First-principles data

crystal; system; theory; remark; mean electron affinity χ of the two faces, referenced to the bulk conduction band minimum [eV]
unsupported 8-cation-layer HfO2 (100) slab cleaved from the tetragonal P42/nmc phase; O exchanged for NH on both surfaces at 3 per 37 Å² each, indexed to lattice parameters 3.6, 3.6 and 5.2 Å; r2SCAN+rVV10; "not checked against measurements; it may have no barrier to the lower form; sensitive to the arrangement of H; only metastable; the k-mesh can miss a band edge"; 0.27
free-standing (111) slab of monoclinic (P21/c) ZrO2 with 5 cation layers; 4 HF adsorbed on each surface per 49 Å² cell; r2SCAN+rVV10; "not checked against measurements; sensitive to the arrangement of H; the k-mesh can miss a band edge"; 3.71
a free-standing (110) film of 6 cation layers cut from tetragonal (P42/nmc) Hf0.5Zr0.5O2; indexed on a 3.6 × 3.6 × 5.2 Å cell, Hf and Zr in alternate planes, with 2 × (O replaced by 2 F) on each face per 26 Å² cell; HSE06 on r2SCAN+rVV10 geometries; "not checked against measurements; it may have no barrier to the lower form; only metastable; the k-mesh can miss a band edge"; 3.15